Computed values

DFT-PBEsol run on Cd2Zn3S2Se3 in R3m finished: bulk modulus B0 = 62 GPa